Compound & Space group & Case & Theory & Remark & Result \\
\hline
corundum-type V2O3 & - & Pb replacing vanadium, 1 in 16 & HISS & - & net spin magnetization integrated over the cell 29 Bohr magnetons; highest spin magnetic moment among all atomic sites 1.715 Bohr magnetons \\
Fe2P2O7 & C2/m & Ag replacing Fe, 1 in 6 & MVS & - & net spin magnetization integrated over the cell 21 Bohr magnetons; highest spin magnetic moment among all atomic sites 3.853 Bohr magnetons \\
SnGeS2Se2 & P3m1 & P replacing Se (next to 3 Ge), 1 in 8 & LDA & - & net spin magnetization integrated over the cell 0.917 Bohr magnetons; highest spin magnetic moment among all atomic sites 0.492 Bohr magnetons \\
La2VPt3Si4 & P-4m2 & Zn substituting for Si (site 2 of 3), 1 in 16 & PBEsol & doubtful & net spin magnetization integrated over the cell 4.492 Bohr magnetons \\
K5F4Cl & R-3m & neutral vacancy on the K sublattice (site 2 of 3), 40-atom cell & LDA & doubtful: the moment doesn't fit the electron count, so bands are partly filled on this k-mesh & net spin magnetization integrated over the cell 0.779 Bohr magnetons; highest spin magnetic moment among all atomic sites 0.169 Bohr magnetons \\
CaSc4NiO8 & R3m & neutral vacancy on the Ca sublattice, 56-atom cell & EV93 & - & net spin magnetization integrated over the cell 5.996 Bohr magnetons; highest spin magnetic moment among all atomic sites 1.565 Bohr magnetons \\
Ti2NiZn5 & I4/mmm & neutral antisite Ni on the Ti sublattice, 32-atom cell & r2SCAN & doubtful: two programs disagree under PBEsol & net spin magnetization integrated over the cell 7.11 Bohr magnetons; highest spin magnetic moment among all atomic sites 0.837 Bohr magnetons \\
Rb2MgMnF6 & P4/mmm & Ca replacing Mg, 1 in 4 & r2SCAN & not the ground state & net spin magnetization integrated over the cell 20 Bohr magnetons; highest spin magnetic moment among all atomic sites 4.395 Bohr magnetons \\
K2Ag2TiSe4 & C222 & Sr replacing K, 1 in 8 & r2SCAN & - & net spin magnetization integrated over the cell 1 Bohr magnetons; highest spin magnetic moment among all atomic sites 0.368 Bohr magnetons \\
trigonal GeSb4Te7 & - & Ni replacing Ge, 1 in 4 & LDA & - & net spin magnetization integrated over the cell 1.999 Bohr magnetons; highest spin magnetic moment among all atomic sites 0.971 Bohr magnetons \\
Cu2O3 & Fdd2 & Zn substituting for Cu, 1 in 12 & r2SCAN & - & net spin magnetization integrated over the cell 1 Bohr magnetons; highest spin magnetic moment among all atomic sites 0.565 Bohr magnetons \\
GaSe & P-6m2 & Li substituting for Se (site 1 of 2), 1 in 16 & HSE06+D3(BJ) & doubtful & net spin magnetization integrated over the cell 0.500 Bohr magnetons; highest spin magnetic moment among all atomic sites 0.046 Bohr magnetons \\